Calculated properties

r²SCAN gives SnPdK [C2/m] a nearest neighbours (Pd–Sn) of 2.66 Å and a nearest neighbours (K–Pd) of 3.31 Å. r²SCAN gives Rh3FeTi4 [P4/mmm] a nearest neighbours (Ti–Fe) of 2.57 Å and a nearest neighbours (Ti–Rh) of 2.68 Å. r²SCAN predicts that AgPd6Ba2Si [C2/m] has a nearest neighbours (Pd–Si) of 2.36 Å, a nearest neighbours (Pd–Ag) of 2.73 Å and a nearest neighbours (Ba–Pd) of 3.20 Å. r²SCAN+rVV10 gives NiTaSe5 [Cmcm] a nearest neighbours (Ni–Se) of 2.37 Å and a nearest neighbours (Ta–Se) of 2.61 Å. r²SCAN gives Cu2PdY2 [C2/m] a nearest neighbours (Cu–Cu) of 2.48 Å, a nearest neighbours (Pd–Cu) of 2.53 Å, a nearest neighbours (Y–Pd) of 2.90 Å and a nearest neighbours (Y–Cu) of 2.91 Å. r²SCAN+U predicts that Pb3Cu3P4O16 [C2/c] has a nearest neighbours (P–O) of 1.52 Å, a nearest neighbours (Cu–O) of 1.92 Å and a nearest neighbours (Pb–O) of 2.35 Å. r²SCAN+rVV10 predicts that Rb3SbS3 [P213] has a nearest neighbours (Sb–S) of 2.44 Å and a nearest neighbours (Rb–S) of 3.26 Å. r²SCAN+rVV10 gives C16H11Cl4CsO6 [P-1] a nearest neighbours (H–C) of 1.08 Å, a nearest neighbours (H–O) of 1.21 Å, a nearest neighbours (C–O) of 1.23 Å, a nearest neighbours (C–C) of 1.38 Å, a nearest neighbours (C–Cl) of 1.73 Å and a nearest neighbours (Cs–O) of 3.03 Å. r²SCAN gives AlZnCu6Sr2 [C2/m] a nearest neighbours (Cu–Cu) of 2.43 Å, a nearest neighbours (Cu–Al) of 2.44 Å, a nearest neighbours (Cu–Zn) of 2.46 Å and a nearest neighbours (Sr–Cu) of 3.14 Å. r²SCAN gives Mg5Zn [Amm2] a nearest neighbours (Mg–Zn) of 2.97 Å and a nearest neighbours (Mg–Mg) of 2.99 Å. r²SCAN+rVV10 gives ZnK6P5 [Pmmn] a nearest neighbours (P–P) of 2.17 Å, a nearest neighbours (Zn–P) of 2.27 Å and a nearest neighbours (K–P) of 3.14 Å. r²SCAN gives Cu2Pd8Ni [C2/m] a nearest neighbours (Pd–Cu) of 2.64 Å, a nearest neighbours (Ni–Pd) of 2.68 Å and a nearest neighbours (Pd–Pd) of 2.68 Å. r²SCAN gives SnAu6Sb [I4/mmm] a nearest neighbours (Au–Au) of 2.77 Å, a nearest neighbours (Au–Sn) of 2.80 Å and a nearest neighbours (Au–Sb) of 2.85 Å. r²SCAN gives Hf3GeCN [P-3m1] a nearest neighbours (Hf–C) of 2.23 Å, a nearest neighbours (Hf–N) of 2.27 Å and a nearest neighbours (Hf–Ge) of 2.82 Å. r²SCAN predicts that In3YLa2 [P4/mmm] has a nearest neighbours (Y–In) of 3.25 Å and a nearest neighbours (La–In) of 3.42 Å. r²SCAN+U predicts that RbCoF3 [Cmcm] has a nearest neighbours (Co–F) of 2.03 Å and a nearest neighbours (Rb–F) of 2.93 Å. r²SCAN gives AlMgBa [Pnma] a nearest neighbours (Mg–Al) of 2.97 Å and a nearest neighbours (Ba–Mg) of 3.54 Å. r²SCAN gives PdNi2Y3 [P4/mmm] a nearest neighbours (Y–Ni) of 2.92 Å and a nearest neighbours (Y–Pd) of 3.01 Å. r²SCAN+rVV10 predicts that Bi2La4PN2 [C2/m] has a nearest neighbours (La–N) of 2.25 Å, a nearest neighbours (La–P) of 2.92 Å and a nearest neighbours (Bi–Bi) of 2.97 Å. r²SCAN+rVV10 gives RhNi2Cs2S4 [Fmmm] a nearest neighbours (Ni–S) of 2.21 Å, a nearest neighbours (Rh–S) of 2.33 Å and a nearest neighbours (Cs–S) of 3.41 Å. r²SCAN predicts that ordered Ba0.5Sr0.5AgSF [P4mm] has a nearest neighbours (Sr–F) of 2.48 Å, a nearest neighbours (Ba–F) of 2.63 Å and a nearest neighbours (Ag–S) of 2.68 Å. r²SCAN+rVV10 gives Bi2Pb4S7 [R-3m] a nearest neighbours (Bi–S) of 2.74 Å and a nearest neighbours (Pb–S) of 2.95 Å. r²SCAN+U gives CoMnCrO4 [Imma] a nearest neighbours (Co–O) of 1.94 Å, a nearest neighbours (Cr–O) of 1.99 Å and a nearest neighbours (Mn–O) of 2.00 Å. r²SCAN+rVV10 predicts that Bi2Sb2Po3Se3 [R3m] has a nearest neighbours (Bi–Se) of 2.89 Å, a nearest neighbours (Sb–Po) of 3.04 Å and a nearest neighbours (Bi–Po) of 3.12 Å.